DFT results

## La2Ir3Ge5 (space group Ibam), (110) surface, ending in La over 2 Ge
r2SCAN meta-GGA results
workfunction: 3.30 eV

## Bi4Sb3Te (space group Pm), (10-1) surface, ending in Bi over BiSb2
r2SCAN+rVV10 results
workfunction: 4.21 eV